{"formula": "Al10Cu2NbTaTi2", "sg": "I4/mmm", "xc": "HISS", "DOS within ~0.4 eV of EF [states/eV per atom]": 0.425}
{"formula": "Au2MnPt9", "sg": "P4/mmm", "case": "-0.75% biaxial strain in the (100) plane", "xc": "optB88-vdW", "DOS within ~0.4 eV of EF [states/eV per atom]": 0.937, "degree of spin polarisation around EF [%]": 7.12, "largest atomic spin magnetic moment [Bohr magnetons]": 3.633}